Task: estimate the r2SCAN+rVV10 result for the (10-10) surface of V5Cr (P63/mmc) (4.3 Å film).
Answer: mean density of states in a window of roughly ±0.2 eV centred on E_F 1.494 states/eV per atom

Q: What does PBEsol give for the (110) RhZnSn surface (F-43m) (film thickness 4.3 Å) (remark: doubtful)?
A: The mean density of states in a window of roughly ±0.2 eV centred on E_F is 0.401 states/eV per atom.

Q: What does rev-vdW-DF2 give for an isolated sheet of Hf2Zr3Se4Te6 (Cm) (2-layer slab)?
A: The mean density of states in a window of roughly ±0.2 eV centred on E_F is 0.194 states/eV per atom.

Q: What does r2SCAN+SOC give for the (010) CoAsS surface (Pmn21) (film thickness 18.1 Å)?
A: The mean density of states in a window of roughly ±0.2 eV centred on E_F is 0.137 states/eV per atom.

Task: estimate the TASK result for BaLa2Co (P-3m1).
Answer: mean density of states in a window of roughly ±0.2 eV centred on E_F 0.943 states/eV per atom and mean Fermi velocity ⟨v_F⟩ 2.875 10⁵ m/s

Task: estimate the PBEsol result for Ca2Cu2Ga (Immm).
Answer: mean density of states in a window of roughly ±0.2 eV centred on E_F 0.496 states/eV per atom

Q: What does LDA give for the (110) surface of MgCo3Al2 (P4/mmm) (6.1 Å film)?
A: The mean density of states in a window of roughly ±0.2 eV centred on E_F is 1.276 states/eV per atom, the spin polarization ratio near the Fermi energy is -48.97 % and the highest spin moment of any atom is 0.594 Bohr magnetons.

Task: estimate the r2SCAN result for the (110) surface of Zr2NbRh (P4/mmm) (9.3 Å film).
Answer: mean density of states in a window of roughly ±0.2 eV centred on E_F 0.966 states/eV per atom

Task: estimate the r2SCAN+SOC result for the (001) ordered Ta0.8Nb0.2C surface (I4/m) (film thickness 8.9 Å) (remark: doubtful).
Answer: mean density of states in a window of roughly ±0.2 eV centred on E_F 0.270 states/eV per atom

Task: estimate the SG4 result for the (010) Ba2PtAuAl4 surface (Amm2) (film thickness 10.7 Å).
Answer: mean density of states in a window of roughly ±0.2 eV centred on E_F 0.576 states/eV per atom

Q: What does HSE06 give for the (100) surface of ZrNbN (P4/nmm) (8.2 Å film)?
A: The mean density of states in a window of roughly ±0.2 eV centred on E_F is 0.492 states/eV per atom.

Q: What does PBEsol give for the (11-20) Hf4C2SbAs surface (P-6m2) (film thickness 6.7 Å)?
A: The mean density of states in a window of roughly ±0.2 eV centred on E_F is 0.469 states/eV per atom.

Q: What does LDA give for the (0001) surface of ZrTi2Ni9 (R-3m) (18.7 Å film)?
A: The mean density of states in a window of roughly ±0.2 eV centred on E_F is 0.318 states/eV per atom.

Q: What does PBEsol give for the (010) AgSn5 surface (Cmmm) (film thickness 7.3 Å) (remark: doubtful)?
A: The mean density of states in a window of roughly ±0.2 eV centred on E_F is 0.632 states/eV per atom.

Q: What does r2SCAN give for the (100) surface of PdGa3 (Cmcm) (6.8 Å film) (remark: doubtful)?
A: The mean density of states in a window of roughly ±0.2 eV centred on E_F is 0.283 states/eV per atom.

Q: What does BLYP give for ScPdCuSn (F-43m)?
A: The mean density of states in a window of roughly ±0.2 eV centred on E_F is 0.374 states/eV per atom and the mean Fermi velocity ⟨v_F⟩ is 5.547 10⁵ m/s.

Q: What does r2SCAN give for the (110) Y4Au5In surface (P4/mmm) (film thickness 7.5 Å) (remark: doubtful)?
A: The mean density of states in a window of roughly ±0.2 eV centred on E_F is 0.631 states/eV per atom.

Task: estimate the r2SCAN result for the (100) Nb2Rh surface (I4/mcm) (film thickness 9.3 Å).
Answer: mean density of states in a window of roughly ±0.2 eV centred on E_F 1.089 states/eV per atom

Task: estimate the N12 result for a (001)-oriented film of SrPd4Bi2 (approximately 11 Å thick, indexed in the ordered unit cell, with As on the outermost Bi sites).
Answer: mean density of states in a window of roughly ±0.2 eV centred on E_F 0.609 states/eV per atom

Q: What does PBEsol give for a (111)-oriented film of Ni6Zn2N (~12 Å thick, indexed on the ordered crystal's axes)?
A: The mean density of states in a window of roughly ±0.2 eV centred on E_F is 0.469 states/eV per atom.

Task: estimate the BEEF-vdW result for the (110) surface of MoNi2Zn (P4/mmm) (9.3 Å film).
Answer: mean density of states in a window of roughly ±0.2 eV centred on E_F 0.785 states/eV per atom

Task: estimate the HISS result for the (100) SrAu2ZnSn surface (I-4m2) (film thickness 11.0 Å).
Answer: mean density of states in a window of roughly ±0.2 eV centred on E_F 0.363 states/eV per atom

Q: What does r2SCAN+rVV10 give for the (11-20) surface of Hf3Co2NiSi3 (P3m1) (7.9 Å film)?
A: The mean density of states in a window of roughly ±0.2 eV centred on E_F is 0.530 states/eV per atom.

Task: estimate the PBEsol result for a (100)-oriented film of V2MnPd8 (approximately 13 Å thick, indexed in the ordered unit cell, with Ag on the outermost Pd sites) (remark: doubtful).
Answer: mean density of states in a window of roughly ±0.2 eV centred on E_F 1.052 states/eV per atom, spin polarization ratio near the Fermi energy 21.55 % and highest spin moment of any atom 3.900 Bohr magnetons